Computed values

We ran r2SCAN+rVV10 on tetragonal (P42/nmc) ZrO₂:Ba with Ba at a cation-site fraction of 3.12% and compensating V_O at an O-site fraction of 1.56% (in-plane cell vectors of the polar phase's (111) plane scaled by 0% biaxial strain, own orientation of lowest energy, one special quasi-random Zr₃₁BaO₆₃ cell) (remark: this method missed its lab check) and found that its energy relative to the polar orthorhombic Pca2_1 film is 26.2 meV per formula unit.